r2SCAN run on K3Ag9Sb4S12 (I-4), (001) surface finished: specific surface energy = 0.26 J m-2